Calculated properties

formula & space group & system & theory & result & expt. \\
\hline
ordered Ta₀.₅Nb₀.₅VO₅ & P1 & neutral O-site vacancy (v_O) (site 1 of 10), 28 atoms per supercell & HSE & theoretical largest eigenvalue gap in the neighborhood of the Fermi level 2.291 eV; theoretical highest occupied to lowest unoccupied eigenvalue gap 2.291 eV; net spin magnetic moment per cell 2 μB; maximum local spin moment 0.798 μB & - \\
ordered CdS₀.₂Se₀.₄Te₀.₄ & Cm & (010) facet, thickness t = 6.6 Å & HISS & E_vac − E_CBM 3.64 eV & - \\
ordered In₀.₂Al₀.₈P₀.₂As₀.₈ & Cm & (010) facet, thickness t = 4.0 Å & HSE & average distance from each atom to its closest neighbor 2.378 angstrom; film thickness t from the outermost nuclear positions 2.686 angstrom; shortest interatomic distance d_min 2.287 angstrom & - \\
T′-La₄Ni₃O₈ & - & - & AM05 & density of states within about 0.4 eV of the Fermi energy 0.406 states/eV per atom & - \\
LaAg2CdIn & P4/mmm & - & WC & density of states within about 0.4 eV of the Fermi energy 0.721 states/eV per atom & - \\
Ba₄Mg₃Ag & P4/mmm & Au dopant on a Mg site (Au_Mg) (14-fold site), 1 out of 12 & PET-MAD-S 1.6 (machine-learned potential) & ΔE_sub -1.32 eV & - \\
MgGeP2 & I-42d & Pd substituting for Mg, 1 in 8 & HSE & theoretical largest eigenvalue gap in the neighborhood of the Fermi level 0.725 eV; theoretical highest occupied to lowest unoccupied eigenvalue gap 0.696 eV & undoped MgGeP2 (sphalerite, F-43m): band gap 2.0 eV \\
Sc₂ZrAl₆ & P6/mmm & - & GGA-PBEsol & density of states within about 0.2 eV of the Fermi energy 0.334 states/eV per atom; Voigt–Reuss–Hill shear modulus 75.34 GPa; E_VRH 179.6 GPa; single-crystal elastic constant C11 204.6 GPa; single-crystal elastic constant C12 59.12 GPa; single-crystal elastic constant C13 48.93 GPa & - \\